CaO₄S [Cmcm] by r2SCAN meta-GGA -> ρ 2.73 g/cm³, ΔE vs. competing phases 40 meV atom⁻¹, cohesive energy 5.09 eV atom⁻¹ [experiment: density 2.96 g/cm³ (anhydrous), cohesive energy 2887.8 kJ/mol, or 4.9883 eV per atom (298.15 K, enthalpy of atomisation at 298 K)]
Br₃ClGa₂ [Cm], start: r²SCAN by G₀W₀@r2SCAN -> G0W0-corrected r2SCAN minimum direct band gap 4.96 eV, difference between the direct and fundamental band gaps (G0W0 from r2SCAN) 0.19 eV
Br₂CSc₂ [P3̄m1] by r2SCAN+rVV10 -> atomic volume 19.9 A^3/atom
GeMoNb₂ [Ama2] by r2SCAN meta-GGA -> atomic volume 16.3 A^3/atom